With one-shot HSE06 on r2SCAN+rVV10 orbitals and geometries, we obtain for a t-ZrO$_{2}$ (110) slab in vacuum (P42/nmc, 6 cation layers) (indexing cell: 3.6 × 3.6 × 5.2 Å, surface substitution: O → 2 F, count on each face: 2 per 26 Å² cell) (remark: not checked against measurements; it may have no barrier to the lower form; only metastable; the k-mesh can miss a band edge) an electron affinity E$_{ea}$ of the termination with the higher vacuum energy, using the bulk conduction band edge of 3.23 eV and a bulk-referenced electron affinity (lower-vacuum-level side) of 3.11 eV.

With r2SCAN+rVV10, we obtain for a freestanding (101)-oriented Hf$_{0.5}$Zr$_{0.5}$O$_{2}$ thin film 6 cation layers thick, cut from the ferroelectric orthorhombic Pca2_1 phase (polar c axis, alternating Hf/Zr planes, 1 × (F⁻ added to the positive face, O → F on the negative face) per 37 Å² surface cell) (remark: not checked against measurements; the k-mesh can miss a band edge) an electron affinity E$_{vac}$ − E$_{C}$ (bulk E$_{C}$, surface with positive bound polarization charge) of 2.78 eV and a bulk-referenced electron affinity (negative polarization face) of 3.10 eV.

With r2SCAN+rVV10, we obtain for a free-standing (111) film of 5 cation layers cut from polar orthorhombic (Pca21) HfO2 (polar axis c, with 1 × (Cl⁻ added on the positive face and H⁺ added on the negative face) per 45 Å² cell) (remark: not checked against measurements; sensitive to the arrangement of H; the k-mesh can miss a band edge) an electron affinity E$_{vac}$ − E$_{C}$ (bulk E$_{C}$, surface with positive bound polarization charge) of 2.96 eV and a bulk-referenced electron affinity (negative polarization face) of 1.55 eV.